We ran DFT-LDA on the (110) surface of BaCaZn (I4mm) (13.6 Å film) and found that its average DOS within approximately ±0.2 eV of the Fermi level is 0.864 states/eV per atom. When the (110) tetragonal GaInPd2 surface (P4/mmm, tetragonal) (slab thickness = 10.9 Å) is calculated with vdW-DF-cx, the average DOS within approximately ±0.2 eV of the Fermi level is 0.369 states/eV per atom. We ran BEEF-vdW on a slab model of the (100) surface of Ni2PdZr2 (around 10 Å in thickness, indices relative to the ordered structure's axes) and found that its average DOS within approximately ±0.2 eV of the Fermi level is 0.772 states/eV per atom. When the (100) surface of Ir2Co (C2/m) (18.6 Å film) is calculated with SOGGA, the average DOS within approximately ±0.2 eV of the Fermi level is 1.288 states/eV per atom, the spin polarisation near the Fermi level is -5.84 % and the maximum atom-resolved spin moment is 1.592 μ_B. When the (110) surface of Hf3Pd5 (P4/mmm) (7.2 Å film) is calculated with mBEEF (remark: doubtful), the average DOS within approximately ±0.2 eV of the Fermi level is 0.534 states/eV per atom. We ran DFT (PBEsol) on the (100) tetragonal TaTiSb surface (I4/mmm, tetragonal) (slab thickness = 8.0 Å) and found that its average DOS within approximately ±0.2 eV of the Fermi level is 0.880 states/eV per atom. We ran PBEsol+SOC on the (110) tetragonal Fe2GeSi surface (P4/mmm, tetragonal) (slab thickness = 3.9 Å) and found that its average DOS within approximately ±0.2 eV of the Fermi level is 1.156 states/eV per atom, its maximum atom-resolved spin moment is 1.492 μ_B and its maximum absolute site-resolved orbital moment m_orb is 0.069 μ_B. We ran vdW-DF on tetragonal ZnScMg2 (P4mm, tetragonal) and found that its average DOS within approximately ±0.2 eV of the Fermi level is 0.806 states/eV per atom and its mean magnitude of the group velocity on the Fermi surface is 3.860 10⁵ m/s. When the (101) tetragonal Cu2Nb surface (I4/mmm, tetragonal) (slab thickness = 10.5 Å) is calculated with r2SCAN meta-GGA, the average DOS within approximately ±0.2 eV of the Fermi level is 0.620 states/eV per atom. When a slab model of the (10-10) surface of Zn2Ni2NbTi (about 15 Å thick, with cobalt in place of the outermost nickel) is calculated with DFT (PBEsol), the average DOS within approximately ±0.2 eV of the Fermi level is 0.775 states/eV per atom and the spin polarisation near the Fermi level is 0.64 %. We ran r2SCAN meta-GGA on tetragonal CrMo4Ta3 (P4/mmm, tetragonal) and found that its average DOS within approximately ±0.2 eV of the Fermi level is 0.499 states/eV per atom. We ran r2SCAN meta-GGA on the (11-20) trigonal HfNbCSn surface (P-3m1, trigonal) (slab thickness = 4.9 Å) and found that its average DOS within approximately ±0.2 eV of the Fermi level is 0.624 states/eV per atom.